At the r2SCAN meta-GGA level, ordered Ba₁.₅Sr₀.₅CdSb₂ (Cm, #8) shows a hole conductivity effective mass (directional harmonic mean) of 0.261 m₀, a max. Γ phonon freq. (computed cell) of 139.7 cm⁻¹ and an E_mix (ref. Ba₂CdSb₂ and Sr₂CdSb₂, both Cmc21) of -8.867 meV per atom.
At the PET-OMAD-S (machine-learned potential) level, RuV₃ (Immm, #71) shows an average volume per atom of 12.9 Å³/atom.
At the vdW-DF-cx level, Al₂Hf₆Pt (P6̄2m, #189) shows a DOS within ~0.2 eV of E_F of 0.851 states/eV per atom.
According to r2SCAN meta-GGA, CuSn₂ (Fm3̄m, #225) (on the lattice of IrSn2) has a calculated E_g of 0.00 eV.
According to DFT (PBEsol), ordered Ga₀.₇₅Al₀.₂₅P₀.₂₅As₀.₇₅ (R3m, #160) has a minimum optical phonon frequency ω_min at the Γ point (imaginary modes negative) of 49.56 cm⁻¹.
According to DFT (PBEsol), Cu₂HfSc₃ (P4/mmm, #123) has an elastic stiffness constant C33 of 133.7 GPa, an elastic stiffness constant C44 of 54.76 GPa, a Drude plasma energy ħω_p averaged over directions of 3.688 eV, a basal-plane Drude plasma energy ħω_p of 4.046 eV, an intraband plasma frequency ω_p (E ∥ c) of 2.840 eV and an orientation-averaged ρλ product of 12.67 10⁻¹⁶ Ω m².
According to HSE06 hybrid DFT, SrMgHfPt2 (I-4m2) has a calculated E_g of 0.00 eV.
According to DFT (PBEsol), AlZr₂ (I4/mcm, #140) (+4.5% uniaxial strain along [100]) (remark: without LO-TO splitting) has a highest phonon wavenumber at q = 0 (without LO–TO splitting) of 395 cm⁻¹.
According to optB86b-vdW, ordered Hf₀.₅Ti₀.₅S₀.₂₅Se₁.₇₅ (P3m1, #156) has an E_f of -1.29 eV per atom.
At the DFT (PBEsol) level, CsRbY2Se4 (P-6m2) shows an ε(0) of 12.4.
At the mBJ level, ordered Ga₀.₈Al₀.₂P (I4̄, #82) shows a hole conductivity effective mass (directional harmonic mean) of 0.314 m₀.
At the AM05 level, Nb₂Ti (I4/mmm, #139) shows a DOS within ~0.4 eV of E_F of 1.608 states/eV per atom.
At the r2SCAN meta-GGA level, GeHfO₈Zr₂ (I4̄, #82) shows an average volume per atom of 10.9 Å³/atom.
According to DFT (PBEsol), BaIn5 (P6/mmm) has an E_f of -0.29 eV per atom.
According to SOGGA, tetragonal FLaSe has an E_f of -2.98 eV per atom.
According to DFT (PBEsol), K3GaP2O8 (C2/m) has a Debye temperature derived from elastic moduli of 474.8 K.
According to r2SCAN meta-GGA, CN₃NbTi₃ (P4mm, #99) has an average volume per atom of 10.0 Å³/atom.
According to DFT (PBEsol), Cu₄LaPd (Cmmm, #65) has a Debye temperature derived from elastic moduli of 307.0 K.
According to PBEsol+U, AuBeCuSe₄Si (I4̄, #82) has a hole conductivity effective mass (directional harmonic mean) of 0.172 m₀.
At the mTASK level, ordered In₀.₂Ga₀.₈P (R3m, #160) (on the lattice of InGa4As5) shows a calculated E_g of 1.69 eV.
According to r2SCAN meta-GGA, InN₄Sc₂Y (Pmmm, #47) has a m_e* of 0.34 m₀.
According to r2SCAN+D4+SOC, Au4Li (I4/mmm) has a DOS within ~0.2 eV of E_F of 0.269 states/eV per atom.
At the EV93 level, In₂O₄Zn (Imma, #74) shows a calculated E_g of 0.83 eV.
According to HSE03, Li₅Pd (P6̄2m, #189) (on the lattice of Mg5Pd) has a calculated E_g of 0.00 eV.